Simulation summary

We ran r2SCAN ΔSCF on the nearest metal to an H on metal at an O vacancy holding two H (charge +2) in amorphous In-Ga-Zn oxide (In:Ga:Zn = 4:1:1) (remark: not checked against measurements; a learned potential made the glass; some sites aren't minima in HSE06; some sites include a lasting rearrangement of the glass) and found that its 1σ scatter in ΔE_B(In 3d) over 6 sites where the atom is In is 0.18 eV.
When a metal with a share of the trapped electrons at interstitial H (charge -1; with two electrons trapped on metals) in a-InZnO (In:Zn = 1:2) is calculated with HSE06 ΔSCF on r2SCAN geometries (remark: not checked against measurements; a learned potential made the glass; most sites may ionize in a larger cell; most sites include a lasting rearrangement of the glass; most sites are probably less stable than at charge +1), the 1σ scatter in ΔE_B(In 3d) over 32 sites where the atom is In is 0.29 eV and the 1σ scatter in ΔE_B(Zn 2p) over 16 sites where the atom is Zn is 0.38 eV.